formula  space group  system  method  remark  surface energy [J/m2]
YCo₃Ni₂  Cmmm, orthorhombic  (2 0 1)-oriented surface  r2SCAN meta-GGA  -  2.0
Nb₄Pd₅  I4/mmm, tetragonal  (1 1 0)-oriented surface  r2SCAN meta-GGA  -  1.9
CuSi₂P₃  Cc, monoclinic  (1 1 1̄)-oriented surface  r2SCAN+rVV10  may be polar  1.2
Sr₃Fe₃SbSi₂O₁₄  P321, trigonal  (101̄0)-oriented surface  r2SCAN+U+rVV10  -  1.1